Calculated properties

formula & case & method & remark & result \\
\hline
Ge vacancy near the SiO2/Si0.5Ge0.5(001) interface (Si0.5Ge0.5 strained to Si) & 9.0 Å into the Si0.5Ge0.5 from interface 2, at a site bonded to 2 Ge + 2 Si & DFT-HSE06 & one site in one model; this method missed its lab check & Fermi-contact term A_iso for Si-29, atom of highest spin density, q = -1 -438.4 MHz \\
N vacancy near the interface of SiO2 on Si3N4 (model 2) & 4.9 Å into the amorphous Si3N4 from interface 2, at a site bonded to 3 Si & DFT-HSE06 & one site in one model; this method missed its lab check & Fermi-contact term A_iso for Si-29, atom of highest spin density, q = 0 -153.5 MHz \\
V_N–2H complex near the Si3N4/Si(001) interface & 2.1 Å into the amorphous Si3N4 from interface 1 & DFT-HSE06 & one site in one model; this method missed its lab check & Fermi-contact term A_iso for Si-29, atom of highest spin density, q = 0 -953.6 MHz \\
O vacancy with added H and F near the interface of Si4O5N2 on Si(001) & 0.3 Å into the amorphous Si4O5N2 from interface 1 & DFT-HSE06 & one site in one model; its depth differs with its charge; this method missed its lab check & Fermi-contact term A_iso for Si-29, atom of highest spin density, q = +1 -263.2 MHz \\